Simulation summary

r2SCAN+rVV10//rev-vdW-DF2 run on CH3NH2 on Al-terminated Ni2Al3(10-11) (remark: the same calculation in rev-vdW-DF2 missed its lab check) finished: adsorption energy (negative if bound) = -1.41 eV, formation energy (against CH4(g), NH3(g) and H2(g)) = -0.27 eV
RPBE//rev-vdW-DF2 run on reaction Al(CH3)2Cl* → Al(CH3)2* + Cl* on Al-terminated γ-TiAl(110) precovered with 8.8 CH3 per nm², 1.37 nm² of surface per periodic cell (remark: the surface itself rearranges; the layer rearranges into a lower form than its reference; an adsorbed state may be short-lived; the layer has a lower arrangement that the search missed; the barrier may be too high, as the path starts above the reactants' lowest state; the saddle has no imaginary mode on a rigid slab; counts from the reactant's rearranged layer; the top may be too high, as its layer is in a higher form than the reactant's; the search may have missed a lower arrangement of the layer; may include a further rebuilding of the surface; the layer is metastable; the reactant is unbound in this method, so this means little) finished: activation barrier from the adsorbed reactant = 1.48 eV